DFT results

formula	space group	theory	average volume per atom [Å3/atom]
HfZn7	Fm-3m	HSE06 hybrid DFT	16.3